Compound & System & Functional & Eckart tunneling factor at the highest transition state (100 °C) & Eckart tunneling factor at the highest transition state (200 °C) & Eckart tunneling factor at the highest transition state (300 °C) & Eckart tunneling factor at the highest transition state (400 °C) \\
\hline
the gas-phase ligand exchange NiCl2 + SiH2Cl2 → NiHCl + SiHCl3 & - & ωB97M-V//ωB97X-D3(BJ) (ωB97X-V for some structures) & 1 & 1 & 1 & 1 \\
Nb(N(CH$_{3}$)$_{2}$)5(g) + H(g) → Nb(CH$_{3}$NCH$_{2}$)(N(CH$_{3}$)$_{2}$)4(g) + H$_{2}$(g) & - & ωB97M-V//ωB97X-D3(BJ) & 1.7 & 1.4 & 1.3 & 1.2 \\
protolysis reaction MoF$_{5}$(g) + (CH$_{3}$)$_{3}$CNH$_{2}$(g) → Mo((CH$_{3}$)$_{3}$CNH)F$_{4}$(g) + HF(g) & - & ωB97M-V//ωB97X-D3(BJ) & 1 & 1 & 1 & 1 \\
gas-phase oxidative addition of PH$_{3}$ to Rh(Me-amd)(CO)$_{2}$ to give RhH(Me-amd)(PH$_{2}$)(CO)$_{2}$ & Me-amd: N,N'-dimethylacetamidinate & ωB97M-V//ωB97X-D3(BJ) & 1 & 1 & 1 & 1 \\
SiCl(CH$_{2}$)(CH$_{3}$)$_{2}$ + CHF$_{3}$ abstraction channel of the gas-phase SiCl(CH$_{3}$)$_{3}$ + CF$_{3}$ reaction & - & ωB97M-V//ωB97X-D3(BJ) & 9.8 & 4 & 2.6 & 2 \\
gas-phase reaction of Rh(C$_{2}$H$_{4}$)(acac) with H$_{2}$S to give RhH(C$_{2}$H$_{4}$)(acac)(SH) & acac: acetylacetonate & ωB97M-V//ωB97X-D3(BJ) & 1 & 1 & 1 & 1 \\
gas-phase protolysis Rh(EtCp)(chd) + HCl → Rh(chd)Cl + EtCpH & EtCpH: 1-ethylcyclopentadiene, chd: 1,3-cyclohexadiene & ωB97M-V//ωB97X-D3(BJ) & 1 & 1 & 1 & 1 \\
the gas-phase ligand exchange Ir(acac)(CO)2 + GeH4 → IrH(CO)2 + GeH3OC(CH3)(CHC(CH3)(O)) & acac: acetylacetonate & ωB97M-V//ωB97X-D3(BJ) & 1 & 1 & 1 & 1 \\